Computed values

formula, space group, method, remark, result
TaIr₂In, "I4/mmm, tetragonal", HSE06 hybrid DFT, -, computed band gap 0.0 eV
2H-VTe2, P63/mmc, DFT-LDA, -, magnetic moment per atom 0.3 Bohr magnetons per atom
MoSi, "P4/nmm, tetragonal", DFT (PBEsol), without LO-TO splitting, maximum zone-center phonon frequency (no LO-TO splitting) 380 cm-1
Hf₂GaO, "P6₃/mmc, hexagonal", r²SCAN-L, -, atomic volume 15 Å³/atom